At the PET-MAD-S 1.6 (machine-learned potential) level, the (110) surface of B2 ScCd in Pm-3m (12.3 Å film) shows a surface energy per unit area of 1.24 J/m^2.
At the DFT (r2SCAN) level, Mn substituting for Zn (Mn$_{Zn}$) in ordered Cd$_{0.5}$Zn$_{0.5}$Te in R3m (25% Mn) shows a net magnetic moment of the simulation cell (spin only) of 5 Bohr magnetons and a maximum local spin moment of 4.291 Bohr magnetons.
According to DFT-PBEsol, the (110) facet of MoGeSi in I4mm (4.6 Å film) has a vacuum work function of 4.31 eV.
At the MACE-MPA-0 (machine-learned potential) level, Fe$_{5}$CoNi$_{2}$ in Cmm2 shows a ΔH$_{f}$ of 0.02 eV per atom.
At the PBEsol+U level, the (0001) facet of ilmenite NiTiO$_{3}$ in R$\bar{3}$ (13.8 Å film) shows a magnetic moment per atom of 0.40 μB/atom.
At the DFT (LDA) level, the (001) facet of FeB-type TiSi (10.0 Å film) shows a vacuum work function of 4.21 eV.
At the DFT (r2SCAN) level, ordered Sn$_{0.0625}$Si$_{0.4375}$Ge$_{0.5}$ in I$\bar{4}$m2 shows an a-axis lattice constant of 7.945 Å and a lattice parameter c of 11.23 Å.
At the DFT (r2SCAN) level, P substituting for C in 2H-SiC in P63mc (under -0.75% of biaxial strain in the (0001) plane, 1 in 18) shows a calculated maximum bandgap in the neighbourhood of the Fermi energy of 2.003 eV and a calculated electronic gap between occupied and empty levels of 0.000 eV. In the lab, undoped SiC (2H, P63mc) shows a band gap of 3.2 eV.